Calculations on TiV2O4 in Fd-3m (gap: HSE06, wavelength: 589, thickness: 50) with r²SCAN+U with independent particles and HSE06's gap, where absorption reaches 1 per μm (remark: by direct transitions alone, 0.11 eV above the indirect gap) yield a threshold energy hν for an absorption coefficient of 1 per micron of 2.18 eV.

With Boltzmann equation in the hybrid HSE06, we obtain for Pd5AgTe in P4/mmm (remark: without scattering by electrons; metallic, and in good metals electrons carry most of the heat; the lattice part leaves out scattering by electrons, so may be too high) an electronic part of the thermal conductivity (WF law, r2SCAN, 300 K) of 77.00 W/(m K), a κ_lat anisotropy (most conductive over least conductive direction) at T = 300 K in HSE06 of 1.17, a κL along the lowest-κL direction (HSE06, 300 K) of 2.44 W/(m K) and a mean phonon thermal conductivity at 300 K from Boltzmann transport with the HSE06 hybrid functional of 2.57 W/(m K).

With HSE06, on the structure from r²SCAN+U, we obtain for TaWO5 in C2/c, no. 15 a high-frequency dielectric constant ε∞ of 5.50.

Calculations on Ca5Bi3 in P63/mcm, no. 193 with Meep, on r²SCAN yield a wire grid polarizer contrast ratio at 193 nm of 9.1 dB and a wire-grid polarizer transmittance at 193 nm of 24 %.

With phonons at Γ and the response to a field (r²SCAN+rVV10), we obtain for ordered CdTe0.25S0.75 in I-42m, no. 121 (temperature: 300, bands: hse06, carriers: electrons, doping: 19) an ε_static as supplied to AMSET of 9.6 and a polar phonon effective energy ħω_eff of 32 meV.

Calculations on LaPaSe4 in R-3m, no. 166 with r²SCANh yield a volume per atom of 27.8 Å³/atom.

Calculations on DyTiSi in P4/nmm with r²SCAN yield an E_form of -0.74 eV/atom.

Calculations on Heusler ScNi2Al with r²SCAN+rVV10 yield a mean interband contribution to Im ε between 800 and 2500 nm of 27.0, a mean absorption cross section per unit volume of a small sphere in water at wavelengths from 700 to 1350 nm of 7.5 μm² per μm³ and a mean absorption cross section per unit volume of a small sphere in water at wavelengths from 400 to 700 nm of 20.1 μm² per μm³.